Simulation summary

With r²SCAN+rVV10, we obtain for dicobalt hexacarbonyl tert-butylacetylene adsorbed on hydroxylated bixbyite Y2O3(111), with 3.1 bridging OH per nm² (molecular adsorbate, areal density 0.52 nm⁻²) a largest change in Co-Co bond length on adsorption of 0.022 Å.